At the optB88-vdW//rev-vdW-DF2 level, the CH3C(CH)NC(CH3)(O)NC(CH2)CH2* fragmentation step giving CH3C(CH)NC(CH3)O* + CH2C(CH2)N* on an Cu(111) slab (remark: not checked against measurements) shows a ΔE_rxn (species adsorbed separately) of -0.37 eV.